Calculated properties

HSE06+D3 gives HgMgBaSb2 [P3m1] a formation energy of -0.73 eV per atom.
r2SCAN+U predicts that TaCrLu2O7 [P4_122] has a formation energy of -3.39 eV per atom.
r2SCAN meta-GGA gives double perovskite CdSr2TeO6 a formation energy of -2.19 eV per atom.
r2SCAN meta-GGA predicts that LaBaGe6 [P-6m2] has a formation energy of -0.41 eV per atom.